Simulation summary

HSE06 predicts that Ir₂SSeSn₂ in Pc (biaxially strained by -2.4% in the (010) plane) has an electron band mass of 2.52 m0. PBEsol gives BiO₅Tl₂ in C2/c (uniaxially strained by -2.25% along [100], zero transverse strain) an average DOS within approximately ±0.4 eV of the Fermi level of 0.205 states/eV per atom, an E(ε) − E(0) of 4.006 meV per atom and a uniaxial normal stress (compression negative) of -3.310 GPa. SevenNet-0 (machine-learned potential) predicts that CrIn in Fd3̄m has a formation energy from the elements of 0.54 eV atom⁻¹. rev-vdW-DF2 gives ClIPb in C2/m an electron band mass of 0.41 m0.